First-principles data

GGA-PBEsol gives Pb at the Al position (PbAl) (site 1 of 3) in Al4ZnAg3Sr2 (P-4m2, No. 115) (Pb doping level: 25%) an average DOS within approximately ±0.4 eV of the Fermi level of 0.459 states/eV per atom.
GGA-PBEsol gives Fe2TeSeS2 (Pm, No. 6) an average DOS within approximately ±0.4 eV of the Fermi level of 0.443 states/eV per atom and a ΔE_mix vs. P2/m FeSeS and P2/m FeTeS of 9.191 meV/atom.
HISS gives SnAlGa5 (P4/mmm, No. 123) an average DOS within approximately ±0.4 eV of the Fermi level of 0.318 states/eV per atom.
HSE gives a neutral Sc antisite on the Mg site (ScMg) in Ni4ScMg (F-43m, No. 216) (24 atoms/cell) an average DOS within approximately ±0.4 eV of the Fermi level of 0.470 states/eV per atom.
optB86b-vdW+SOC predicts that a neutral Zr vacancy in ZrNi4Ag (F-43m) (24-atom cell) has an average DOS within approximately ±0.4 eV of the Fermi level of 1.026 states/eV per atom, a net μ_spin per cell of 0.047 μB and a max. atomic spin moment ms of 0.005 μB.
GGA-PBEsol predicts that Zr4HfTaMo2C8 (C2/m) has an average DOS within approximately ±0.4 eV of the Fermi level of 0.336 states/eV per atom and a ΔE_mix vs. P2/m Zr2TaMoC4 and P2/m Zr2HfMoC4 of -0.785 meV/atom.
LDA predicts that Ti2Ta3Ge3 (P63/mcm) (remark: doubtful: a reported test of magnetic order or of stability may not show what is said of it) has an average DOS within approximately ±0.4 eV of the Fermi level of 0.806 states/eV per atom.
HSE gives Mg at the Pt position (MgPt) in Cr3Si-type PtTi3 (site fraction 1/8) an average DOS within approximately ±0.4 eV of the Fermi level of 0.818 states/eV per atom.
LDA gives a neutral vacancy on the Pd sublattice (VPd) in PtPdGe (P31m, No. 157) (27 atoms/cell) an average DOS within approximately ±0.4 eV of the Fermi level of 0.256 states/eV per atom.
HSE predicts that a neutral vacancy on the Er sublattice (VEr) in half-Heusler SnAuEr (24 atoms/cell) has an average DOS within approximately ±0.4 eV of the Fermi level of 0.346 states/eV per atom, a spin polarisation near the Fermi level of -6.82 %, a net μ_spin per cell of 21.56 μB and a max. atomic spin moment ms of 3.041 μB.
HISS gives Ti at the vanadium position (Ti(V)) in Ru2VSi (P4/mmm, No. 123) (site fraction 1/8) (remark: doubtful) an average DOS within approximately ±0.4 eV of the Fermi level of 0.071 states/eV per atom, a spin polarisation near the Fermi level of 84.72 % and a net μ_spin per cell of 7.04 μB.
GGA-PBEsol predicts that W at the Ti position (WTi) (5-fold site) in Ti4N3 (Cmmm, No. 65) (site fraction 1/16) has an average DOS within approximately ±0.4 eV of the Fermi level of 0.484 states/eV per atom.
BLYP gives Li at the Cu position (LiCu) in ZnCuPt2 (P4/mmm, No. 123) (site fraction 1/8) an average DOS within approximately ±0.4 eV of the Fermi level of 0.474 states/eV per atom.
HSE predicts that Sn at the Al position (SnAl) in Al2CuRh3 (P4/mmm, No. 123) (site fraction 1/8) has an average DOS within approximately ±0.4 eV of the Fermi level of 0.308 states/eV per atom.
HSE predicts that a neutral vacancy on the O sublattice (VO) (site 1 of 2) in Cu3La4S4O4 (Fmm2, No. 42) (30 atoms/cell) has an average DOS within approximately ±0.4 eV of the Fermi level of 0.000 states/eV per atom.
HSE predicts that a neutral vacancy on the Sn sublattice (VSn) in SnRh2Y5 (Fmmm, No. 69) (32 atoms/cell) has an average DOS within approximately ±0.4 eV of the Fermi level of 0.723 states/eV per atom.
OFR2 gives Ta substituting for Fe in bcc Fe (Im-3m) (6.25% Ta) an average DOS within approximately ±0.4 eV of the Fermi level of 0.762 states/eV per atom, a spin polarisation near the Fermi level of 24.81 %, a net μ_spin per cell of 31.56 μB and a max. atomic spin moment ms of 2.417 μB.
HSE03 gives AuIn2 (I4/mcm) (remark: doubtful) an average DOS within approximately ±0.4 eV of the Fermi level of 0.300 states/eV per atom.
GGA-PBEsol gives Mn at the Co position (MnCo) in CoIr2 (C2/m, No. 12) (Mn doping level: 8.33%) an average DOS within approximately ±0.4 eV of the Fermi level of 1.223 states/eV per atom, a spin polarisation near the Fermi level of -0.44 %, a net μ_spin per cell of 18.17 μB and a max. atomic spin moment ms of 2.098 μB.
GGA-PBEsol gives Nb substituting for Ti (next to 10 Au) in Ti3Au5 (P4/mmm) (16.7% Nb) (remark: doubtful: the cell isn't fully relaxed) an average DOS within approximately ±0.4 eV of the Fermi level of 0.870 states/eV per atom, a spin polarisation near the Fermi level of 4.31 %, a net μ_spin per cell of 0.790 μB and a max. atomic spin moment ms of 0.343 μB.
rev-vdW-DF2 predicts that a neutral vacancy on the S sublattice (VS) (next to 3 Sn) in Sn2NbS4Se2 (C2/m, No. 12) (27 atoms/cell) has an average DOS within approximately ±0.4 eV of the Fermi level of 0.291 states/eV per atom.
optB88-vdW predicts that a neutral Co antisite on the Ni site (CoNi) in NiCoTi2Si2 (Pmc21, No. 26) (24 atoms/cell) (remark: doubtful: the average over energy may be far from the value at the Fermi level itself, and can even change the other way) has an average DOS within approximately ±0.4 eV of the Fermi level of 0.748 states/eV per atom.
vdW-DF-cx predicts that Mo at the Au position (Mo(Au)) in A15 AuV3 (site fraction 1/8) has an average DOS within approximately ±0.4 eV of the Fermi level of 1.306 states/eV per atom.
HSE predicts that Al8C3N4 (R-3m, No. 166) has an average DOS within approximately ±0.4 eV of the Fermi level of 0.071 states/eV per atom.
N12 gives a neutral Mn-on-Pd antisite (site 1 of 4) in MnPd9Ni2 (P4/mmm) (48-atom cell) an average DOS within approximately ±0.4 eV of the Fermi level of 1.364 states/eV per atom, a spin polarisation near the Fermi level of -26.08 %, a net μ_spin per cell of 34.26 μB and a max. atomic spin moment ms of 3.773 μB.
r²SCAN gives AgAu3Pd3 (P63/m, No. 176) (remark: doubtful: the average over energy may be far from the value at the Fermi level itself, and can even change the other way) an average DOS within approximately ±0.4 eV of the Fermi level of 0.637 states/eV per atom.
r2SCAN+rVV10 predicts that a neutral interstitial N atom (N(i)) in In12AgMg3 (P4/mmm, No. 123) (32 atoms/cell) has an average DOS within approximately ±0.4 eV of the Fermi level of 0.374 states/eV per atom.
HSE predicts that a neutral vacancy on the Sn sublattice (VSn) (site 3 of 3) in ordered Sn0.3Ge0.7 (Imm2, No. 44) (30 atoms/cell) has an average DOS within approximately ±0.4 eV of the Fermi level of 0.219 states/eV per atom.
r²SCAN gives a neutral vacancy on the Al sublattice (VAl) (site 2 of 2) in Al3NiTi12 (P4/mmm, No. 123) (32 atoms/cell) an average DOS within approximately ±0.4 eV of the Fermi level of 1.221 states/eV per atom.
vdW-DF gives Pd3Sb2S2 (I213, No. 199) an average DOS within approximately ±0.4 eV of the Fermi level of 0.282 states/eV per atom.
r2SCAN-L gives a neutral interstitial N atom (N(i)) in Ti5Si (R32, No. 155) (24 atoms/cell) an average DOS within approximately ±0.4 eV of the Fermi level of 0.978 states/eV per atom.
HSE predicts that Ti at the Sc position (TiSc) (8-fold site) in GaZn2PtSc4 (R-3m, No. 166) (site fraction 1/16) has an average DOS within approximately ±0.4 eV of the Fermi level of 0.376 states/eV per atom.